First-principles data

Crystal	System	Theory	Remark	Result
CH2CHCHC* → CHCHCHC* + H* on Co/Si-terminated CoSi(100)	-	optB88-vdW//rev-vdW-DF2	the same calculation in rev-vdW-DF2 missed its lab check	reaction barrier measured from the adsorbed reactant 0.40 eV
a-SiO2 with a surface OH coverage of 4.1 per nm²	reaction Mo(CO)6 → Mo(CO)5* + CO at a full inhibitor layer of pivalic acid (bound by tBuCOOH + OH* → C5H9O2* + H2O; 2.8 per nm²), surface cell area 1.45 nm²	r2SCAN+rVV10	not checked against measurements; one patch of a glass that a learned potential made; the slab has a lower form	E_TS relative to the separated reactants 1.46 eV; reaction barrier from the adsorbed state 2.01 eV; transition-state destabilization by the inhibitor (positive if raised), inhibited minus uninhibited surface at their respective best sites 1.08 eV; adsorbed-product state energy with respect to the isolated reactants 1.08 eV; ΔE, separated reactants → separated products 1.30 eV